According to LAK with a full core hole on r2SCAN geometries, an O atom (neighbours Ga at 1.87 Å (which has 4 O), Zn at 1.89 Å (3 O), Zn at 1.99 Å (4 O), Zn at 2.37 Å (4 O); 2.66 Å from the defect) at an O vacancy (charge +2; the missing O was bonded to 1 Ga and 2 Zn; nearest metals Zn at 2.2 Å, Zn at 2.3 Å, Ga at 2.7 Å, Ga at 3.1 Å and Zn at 3.3 Å) in amorphous Ga-Zn oxide (Ga:Zn = 1:5) (1 eV broadening, energy scale calibrated to ZnO's measured peak) (remark: not checked against measurements; a learned potential made the glass; includes a lasting rearrangement of the glass) has an O K-edge absorption intensity at the top of peak 1 of 2 (as a cross section) of 1.03 Mb and an O K-edge absorption cross section at the 2nd of 2 peaks of 0.48 Mb.
At the LAK with a full core hole on r2SCAN geometries level, an O atom (neighbours Ga at 1.85 Å (which has 4 O), Ga at 1.86 Å (4 O), In at 2.11 Å (5 O)) in non-crystalline In-Ga oxide of metal composition In:Ga = 1:2 (non-defective cell, melt-quench realization 8, spectrum broadened by 1 eV, photon energies calibrated using the experimental ZnO peak) (remark: not checked against measurements; a learned potential made the glass) shows an O K-edge absorption intensity at the top of peak 1 of 4 (as a cross section) of 1.34 Mb, an O K-edge absorption cross section at the 2nd of 4 peaks of 1.12 Mb, a maximum cross-section of the 3rd of 4 peaks in the O K-edge absorption spectrum of 0.43 Mb and a photoabsorption cross-section σ at O K-edge peak 4 of 4 of 0.39 Mb.
At the LAK with a full core hole on r2SCAN geometries level, an O atom (of a hydroxyl; neighbours Ga at 1.89 Å (which has 4 O), Ga at 2.00 Å (5 O); H at 0.967 Å; 0.97 Å from the defect) at interstitial H (charge +1; as a hydroxyl; nearest metals Ga at 2.5 Å, Ga at 2.5 Å, Ga at 2.7 Å, Ga at 2.8 Å and Ga at 3.1 Å) in amorphous In-Ga oxide (In:Ga = 1:5) (1 eV broadening, energy scale calibrated to ZnO's measured peak) (remark: not checked against measurements; a learned potential made the glass) shows an O K-edge absorption intensity at the top of peak 1 of 4 (as a cross section) of 1.54 Mb, an O K-edge absorption cross section at the 2nd of 4 peaks of 0.70 Mb, a maximum cross-section of the 3rd of 4 peaks in the O K-edge absorption spectrum of 0.56 Mb and a photoabsorption cross-section σ at O K-edge peak 4 of 4 of 0.52 Mb.
According to r2SCAN with half a core hole, an O atom (neighbours Ga at 1.83 Å (which has 4 O), Zn at 1.90 Å (3 O), In at 2.08 Å (6 O); 2.93 Å from the defect) at an O vacancy (charge 0; the missing O was bonded to 2 Ga and 2 Zn; nearest metals Ga at 1.5 Å, Ga at 1.6 Å, Zn at 2.5 Å, Zn at 3.3 Å and Zn at 3.6 Å) in InGaZnO4 in a low-density amorphous state at 5.24 g/cm³ (broadening = 1 eV, energy calibrated to expt. ZnO peak) (remark: not checked against measurements; a learned potential made the glass) has an O K-edge absorption intensity at the top of peak 1 of 3 (as a cross section) of 0.80 Mb, an O K-edge absorption cross section at the 2nd of 3 peaks of 1.20 Mb and a maximum cross-section of the 3rd of 3 peaks in the O K-edge absorption spectrum of 0.86 Mb.
At the r2SCAN with half a core hole level, an O atom (neighbours Ga at 1.81 Å (which has 4 O), Zn at 1.98 Å (5 O), In at 2.09 Å (5 O); 2.96 Å from the defect) at an O vacancy (charge +2; the missing O was bonded to 3 In and 1 Ga; nearest metals Ga at 2.1 Å, In at 2.3 Å, In at 2.4 Å, In at 2.8 Å and Zn at 2.9 Å) in a-InGaZnO (In:Ga:Zn = 3:2:1) (broadening = 1 eV, energy calibrated to expt. ZnO peak) (remark: not checked against measurements; a learned potential made the glass; includes a lasting rearrangement of the glass) shows an O K-edge absorption intensity at the top of peak 1 of 2 (as a cross section) of 1.04 Mb and an O K-edge absorption cross section at the 2nd of 2 peaks of 0.91 Mb.
At the r2SCAN with a full core hole level, an O atom (neighbours Zn at 1.91 Å (which has 4 O), Zn at 1.99 Å (5 O), In at 2.16 Å (6 O), In at 2.28 Å (5 O)) in non-crystalline In-Zn oxide of metal composition In:Zn = 1:5 (non-defective cell, melt-quench realization 5, spectrum broadened by 1 eV, photon energies calibrated using the experimental ZnO peak) (remark: not checked against measurements; a learned potential made the glass) shows an O K-edge absorption intensity at the top of peak 1 of 3 (as a cross section) of 1.04 Mb, an O K-edge absorption cross section at the 2nd of 3 peaks of 0.65 Mb and a maximum cross-section of the 3rd of 3 peaks in the O K-edge absorption spectrum of 0.49 Mb.
At the LAK with a full core hole on r2SCAN geometries level, an O atom (neighbours Ga at 1.81 Å (which has 4 O), Zn at 1.96 Å (4 O), Zn at 2.13 Å (6 O)) in non-crystalline Ga-Zn oxide of metal composition Ga:Zn = 5:1 (non-defective cell, melt-quench realization 5, spectrum broadened by 1 eV, photon energies calibrated using the experimental ZnO peak) (remark: not checked against measurements; a learned potential made the glass) shows an O K-edge absorption intensity at the top of peak 1 of 4 (as a cross section) of 0.93 Mb, an O K-edge absorption cross section at the 2nd of 4 peaks of 0.93 Mb, a maximum cross-section of the 3rd of 4 peaks in the O K-edge absorption spectrum of 0.54 Mb and a photoabsorption cross-section σ at O K-edge peak 4 of 4 of 0.35 Mb.
At the r2SCAN with half a core hole level, an O atom (neighbours Ga at 1.89 Å (which has 5 O), Ga at 1.89 Å (5 O), Zn at 1.98 Å (4 O)) in a-InGaZnO (In:Ga:Zn = 1:2:1) (non-defective cell, melt-quench realization 8, spectrum broadened by 1 eV, photon energies calibrated using the experimental ZnO peak) (remark: not checked against measurements; a learned potential made the glass) shows an O K-edge absorption intensity at the top of peak 1 of 2 (as a cross section) of 1.29 Mb and an O K-edge absorption cross section at the 2nd of 2 peaks of 0.88 Mb.
According to LAK with a full core hole on r2SCAN geometries, an O atom (neighbours Ga at 1.85 Å (which has 4 O), Ga at 1.86 Å (4 O), In at 2.21 Å (4 O)) in non-crystalline In-Ga oxide of metal composition In:Ga = 2:1 (non-defective cell, melt-quench realization 1, spectrum broadened by 1 eV, photon energies calibrated using the experimental ZnO peak) (remark: not checked against measurements; a learned potential made the glass) has an O K-edge absorption intensity at the top of peak 1 of 3 (as a cross section) of 1.20 Mb, an O K-edge absorption cross section at the 2nd of 3 peaks of 0.79 Mb and a maximum cross-section of the 3rd of 3 peaks in the O K-edge absorption spectrum of 0.37 Mb.
At the LAK with a full core hole on r2SCAN geometries level, an O atom (neighbours Ga at 1.85 Å (which has 3 O), Zn at 1.93 Å (5 O), In at 2.07 Å (5 O); 2.33 Å from the defect) at an O vacancy (charge 0; the missing O was bonded to 1 In and 2 Ga; nearest metals Ga at 1.1 Å, Ga at 1.7 Å, In at 2.6 Å, In at 3.0 Å and Zn at 3.3 Å) in a-InGaZnO (In:Ga:Zn = 2:1:1) (broadening = 1 eV, energy calibrated to expt. ZnO peak) (remark: not checked against measurements; a learned potential made the glass) shows an O K-edge absorption intensity at the top of peak 1 of 5 (as a cross section) of 0.44 Mb, an O K-edge absorption cross section at the 2nd of 5 peaks of 0.91 Mb, a maximum cross-section of the 3rd of 5 peaks in the O K-edge absorption spectrum of 0.70 Mb, a photoabsorption cross-section σ at O K-edge peak 4 of 5 of 0.79 Mb and a photoabsorption cross-section σ at O K-edge peak 5 of 5 of 0.46 Mb.
At the r2SCAN with half a core hole level, the mean spectrum of 8 random O atoms in a-InGaZnO (In:Ga:Zn = 2:3:1) (non-defective cell, melt-quench realization 3, spectrum broadened by 1 eV, photon energies calibrated using the experimental ZnO peak) (remark: not checked against measurements; a learned potential made the glass) shows a height of the only peak in the O K-edge absorption cross-section of 0.99 Mb.
According to r2SCAN with half a core hole, the mean spectrum of 8 random O atoms in a-InGaZnO (In:Ga:Zn = 1:4:1) (non-defective cell, melt-quench realization 8, spectrum broadened by 1 eV, photon energies calibrated using the experimental ZnO peak) (remark: not checked against measurements; a learned potential made the glass) has an O K-edge absorption intensity at the top of peak 1 of 2 (as a cross section) of 1.01 Mb and an O K-edge absorption cross section at the 2nd of 2 peaks of 1.11 Mb.